Simulation summary

* trigonal magnesium mercury zinc selenide Mg2Hg3Zn3Se8 (P3m1, #156), lattice parameters set to Mg2Hg3Zn3S8 values: r2SCAN meta-GGA mean NN distance 2.423 Å, average distance from the Se site to its 4 nearest neighbors 2.456 Å
* orthorhombic PbSi2CGe2 (Imm2, #44), lattice parameters set to SnSi2CGe2 values: r2SCAN meta-GGA mean NN distance 2.229 Å, average distance from the Pb site to its 2 nearest neighbors 2.330 Å
* Z-phase NbCrN, shear strain of +4.5% between the [100] and [001] directions: r2SCAN meta-GGA mean NN distance 2.072 Å, shortest Cr nearest-neighbour distance 2.036 Å, first-shell Cr bond distance (max.) 2.036 Å
* orthorhombic yttrium oxyorthogermanate (Y2GeO5) (Cmc21, #36), (001)-plane biaxial strain: +2%, cell clamped out of plane: r2SCAN meta-GGA mean NN distance 1.969 Å, shortest Y nearest-neighbour distance 2.186 Å, first-shell Y bond distance (max.) 2.455 Å
* tetragonal zinc gallium tin nitride ZnGa6SnN8 (P-42m, #111), lattice parameters set to ZnAl6SnN8 values: r2SCAN meta-GGA mean NN distance 1.901 Å, average distance from the Ga site to its 4 nearest neighbors 1.916 Å
* trigonal magnesium monoxide (MgO) (P3m1, #156), lattice parameters set to ZnO values: r2SCAN meta-GGA mean NN distance 1.969 Å, average distance from the Mg site to its 4 nearest neighbors 1.972 Å
* rhombohedral InBPSb (R3m, #160), -1.5% strain along [0001], no Poisson relaxation: r2SCAN meta-GGA mean NN distance 2.188 Å, shortest Sb nearest-neighbour distance 2.383 Å, first-shell Sb bond distance (max.) 2.383 Å
* tetragonal plumbic oxide (PbO2) (I4/m, #87), -4.5% strain along [110], no Poisson relaxation: HSE06 hybrid DFT mean NN distance 2.127 Å, shortest Pb nearest-neighbour distance 2.104 Å, first-shell Pb bond distance (max.) 2.186 Å
* orthorhombic CaScNi2Al4 intermetallic (Amm2, #38), lattice parameters set to YScNi2Al4 values: r2SCAN meta-GGA mean NN distance 2.486 Å, average distance from the Ca site to its 13 nearest neighbors 3.080 Å
* monoclinic cesium iodide CsI2 (C2/m, #12), shear strain of +4.5% between the [010] and [100] directions: r2SCAN meta-GGA mean NN distance 3.345 Å, shortest I nearest-neighbour distance 2.883 Å, first-shell I bond distance (max.) 3.295 Å
* CsKH2 (R3m), on the lattice of RbKH2: r2SCAN meta-GGA mean NN distance 2.846 Å, average distance from the Cs site to its 6 nearest neighbors 3.027 Å
* rhombohedral InSb3SeTe5 (R3m, #160), lattice parameters set to BiSb3SeTe5 values: r2SCAN+D3(BJ) mean NN distance 2.986 Å, average distance from the In site to its 6 nearest neighbors 2.940 Å
* monoclinic Mg2AgZn2Hg intermetallic (C2/m, #12), (001)-plane biaxial strain: +2.25%, cell clamped out of plane: DFT (PBEsol) mean NN distance 2.825 Å, shortest Mg nearest-neighbour distance 3.122 Å, first-shell Mg bond distance (max.) 3.354 Å
* Sn3TeSe8 (R-3m), +0.75% shear strain between [11-20] and [0001]: r2SCAN+D3(BJ) mean NN distance 2.723 Å, shortest Sn nearest-neighbour distance 2.714 Å, first-shell Sn bond distance (max.) 2.719 Å
* triclinic ScAsS3Se (P1, #1), lattice parameters set to GaAsS3Se values: r2SCAN meta-GGA mean NN distance 2.247 Å, average distance from the Sc site to its 4 nearest neighbors 2.498 Å
* orthorhombic BaCaBi2O4I2 (Amm2, #38), (001)-plane biaxial strain: +3%, cell clamped out of plane: r2SCAN meta-GGA mean NN distance 2.581 Å, shortest Bi nearest-neighbour distance 2.228 Å, first-shell Bi bond distance (max.) 2.268 Å
* orthorhombic Sc3NiCu2 intermetallic (Cmmm, #65), (001)-plane biaxial strain: +3%, cell clamped out of plane: r2SCAN meta-GGA mean NN distance 2.800 Å, shortest Cu nearest-neighbour distance 2.827 Å, first-shell Cu bond distance (max.) 2.888 Å
* Ga3NPSb (P3m1), +1.5% shear strain between [0001] and [11-20]: r2SCAN meta-GGA mean NN distance 2.212 Å, shortest Sb nearest-neighbour distance 2.529 Å, first-shell Sb bond distance (max.) 2.697 Å
* rhombohedral Ga4Al3NAs6 (R3m, #160), lattice parameters set to Ga4Al3NP6 values: r2SCAN meta-GGA mean NN distance 2.267 Å, average distance from the As site to its 4 nearest neighbors 2.341 Å
* trigonal yttrium aluminum nitride Y2AlN3 (P-3m1, #164), lattice parameters set to Sc2AlN3 values: DFT (PBEsol) mean NN distance 2.142 Å, average distance from the Y site to its 6 nearest neighbors 2.242 Å
* TiNb2Mo3 (Cmm2), +3.6% biaxial strain in the (100) plane, other dimensions held: r2SCAN meta-GGA mean NN distance 2.768 Å, shortest Mo nearest-neighbour distance 2.723 Å, first-shell Mo bond distance (max.) 3.316 Å
* monoclinic gallium orthovanadate (GaVO4) (P2/c, #13), lattice parameters set to InVO4 values: DFT (PBEsol) mean NN distance 1.841 Å, average distance from the Ga site to its 6 nearest neighbors 2.128 Å
* tetragonal silver copper titanium selenide Ag2Cu2TiSe4 (I-42m, #121), lattice parameters set to Ag2Cu2TiS4 values: HSE06 hybrid DFT mean NN distance 2.411 Å, average distance from the Se site to its 5 nearest neighbors 2.447 Å
* cubic calcium difluoride (CaF2) (Fm-3m, #225), lattice parameters set to CdF2 values: DFT (PBEsol) mean NN distance 2.335 Å, average distance from the Ca site to its 8 nearest neighbors 2.335 Å